Simulation summary

Crystal & Symmetry & Theory & Result & measured \\
\hline
K3FeO3 & C2/m & r²SCAN & net magnetic moment μ 0.00 μB per atom & - \\
2H-TaSe$_{2}$ & P6$_{3}$/mmc & rev-vdW-DF2 & formation enthalpy -0.81 eV/atom & - \\
CsCl-type MgLa & - & r²SCAN & calculated band-gap energy 0.00 eV & band gap = 0 eV (a metal, no gap) \\
Tl$_{2}$SCl$_{6}$ & Fm$\bar{3}$m & r2SCAN+rVV10 & net magnetic moment μ 0.00 μB per atom & - \\
Pt$_{4}$KSbTe$_{3}$ & C2/m & r²SCAN & formation enthalpy -0.48 eV/atom & - \\
CrMnO$_{3}$ & Pbcn & r²SCAN & net magnetic moment μ 0.00 μB per atom & - \\
Cu$_{5}$Ir$_{3}$Ni$_{2}$ & P$\bar{4}$ & PBE & average volume per atom 12.6 Å3/atom & - \\
CrBrCl & C2/c & r2SCAN+U & mass density 3.55 g/cm3 & - \\